| formula | case | functional | remark | energy relative to AbCaB CaBcA stacking [meV per unit cell] | interlayer spacing between the facing atomic planes [Å] |
|---|---|---|---|---|---|
| parallel bilayer of Bi2Te3 midway between AbCaB CaBcA and AbCaB AbCaB stacking | site letters run upward through the stack, cations lowercase and anions uppercase | rev-vdW-DF2 | not checked against measurements; sensitive to the choice of valence shells | 62.10 | 3.093 |